Calculated properties

r2SCAN with HSE06's shift gives glassy In₃₂.₁Sn₄.₆Si₁.₉O₆₁.₃ (remark: a learned potential made the glass) a RI at 633 nm of 2.108.